amorphous InGaZnO4, O atom (bonded to 2 In and 1 Ga at 1.81 to 2.12 Å), defect-free, quenched sample 3 by DFT (r2SCAN) (remark: such values missed their lab check; a learned potential made the glass) => ¹⁷O quadrupolar coupling constant C_Q 5.41 MHz, quadrupolar asymmetry 0.72
clean Al(111), C atom (in CH3; bonded to 3 H, and to Al of the surface) of reacted GaMe3 (split into C2H6Ga (on Al) and CH3 (on Al)), adsorption density 0.91 nm⁻² by r2SCAN ΔSCF on r2SCAN+rVV10 geometries (remark: not checked against measurements; other products may be lower) => chemical shift ΔE$_{b}$ of the C 1s core level, vacuum-referenced by adding the adsorbate-free surface's work function, relative to C bound to 3 H and Ga in an isolated Ga(CH3)3 molecule -2.45 eV, initial-state part of the C 1s shift (relative to C bonded to 3 H and Ga in gaseous GaMe3, after adding the adsorbate-free surface's work function) -0.04 eV, final-state (screening) part of the C 1s shift (relative to C bonded to 3 H and Ga in gaseous GaMe3, after adding the adsorbate-free surface's work function) -2.41 eV
the gas-phase dissociative electron attachment e⁻ + MePO3H2 → CH3P(O)OH⁻ + OH, parent molecule: methylphosphonic acid by ωB97M-V//ωB97X-D3(BJ) (remark: not checked against measurements) => 0 K thermochemical threshold energy 3.26 eV
amorphous phase of In-Ga-Zn-O with 2:1:2 cation stoichiometry, O atom (bonded to 1 Ga and 3 Zn at 1.80 to 2.06 Å), no defects, quench #1 by r2SCAN with semicore states (remark: such values missed their lab check; a learned potential made the glass; the sign means little, as η is near 1) => ¹⁷O quadrupolar coupling constant C_Q 2.66 MHz
adsorbed Rh(CH$_{3}$NC(CH$_{3}$)NCH$_{2}$)(CO)$_{2}$ on the aluminum/rhodium-terminated (110) surface of RhAl by r2SCAN+rVV10//rev-vdW-DF2 (remark: the same calculation in rev-vdW-DF2 missed its lab check; some starts fell apart, so it may be short-lived) => formation energy referenced to solid Rh and gas-phase CH$_{4}$, NH$_{3}$, H$_{2}$O and H$_{2}$ 7.32 eV
(111) surface of iridium with 25% of its fcc hollows occupied by oxygen in a 2×2 superstructure, Co atom (in C6H5CoO; bonded to 6 C, and to 2 Ir of the surface) of reacted CoCp(CO)2 (split into C6H5CoO (on Ir) and CO (on Ir)), adsorption density 0.98 nm⁻² by r2SCAN on r2SCAN+rVV10 geometries (remark: other products may be lower) => ground-state Bader charge of Co 0.60 e, q$_{Bader}$(Co) with the core hole (hole charge included) 0.44 e, increase in the adsorbate's Bader electron population with the core hole (an overestimate of the charge transfer) 1.07
the Σ9 (111)/(-1-15)[1-10] asymmetric tilt grain boundary in bcc W by DFT (r2SCAN) (remark: this method missed its lab check) => interfacial energy of the grain boundary 2.903 J m⁻², interfacial excess volume per unit area 0.33 angstrom
HNMe2 adsorbed on bare hexagonal La2O3(0001), non-dissociative adsorption, θ = 0.83 nm⁻² by r2SCAN+rVV10 => E$_{def}$(surface) 0.05 eV, adsorbate deformation energy 0.01 eV, interaction energy of the deformed adsorbate and surface -0.95 eV, nonlocal dispersion contribution to the adsorption energy -0.25 eV
the gas-phase dissociation CH2Br⁺ → CHBr⁺ + H by ωB97M-V//ωB97X-D3(BJ) (remark: not checked against measurements) => dissociation energy at 0 K 4.77 eV
clean TiN(100), N atom (bonded to N) of intact adsorbed N2, adsorption density 0.86 nm⁻² by PBEsol ΔSCF on r2SCAN+rVV10 geometries (remark: its lab check passed, but had no case like this) => N 1s binding energy (referenced to the Fermi level, calibrated to one measured line) 399.53 eV, N 1s CLS relative to the substrate component 2.10 eV
IrAl [Pm$\bar{3}$m, No. 221], slip by 1/2[1-11] on (110), compressed by 3% perpendicular to the plane, with the work term for that constant stress included by LDA on r2SCAN geometries (remark: not checked against measurements; the energy rises all the way to the end) => γ$_{us}$ (normal relaxation only) 1847 mJ/m²
a free-standing (101) film of 6 cation layers cut from tetragonal (P42/nmc) ZrO2, indexed on a 3.6 × 3.6 × 5.2 Å cell, bare, doped with 1 Sr for Zr and 1 O vacancy per 45 Å² cell, dopants in the second cation layer by r2SCAN+rVV10 (remark: not checked against measurements; the k-mesh can miss a band edge) => ionization energy of the surface near the dopants 6.29 eV, ionization energy (IE) on the side opposite the dopants 7.14 eV, electron affinity E$_{ea}$ of the film face nearer the dopant atoms 2.03 eV, electron affinity E$_{ea}$ of the film face away from the dopants 2.88 eV, computed energy gap (counting any surface states) 4.26 eV